First-principles data

RhAu3 (Pm-3m) | RPA@PBEsol (remark: doubtful: it includes the strain energy of another functional's geometry) | alloy formation energy referenced to the Fm-3m phases of gold and rhodium 153.8 meV atom⁻¹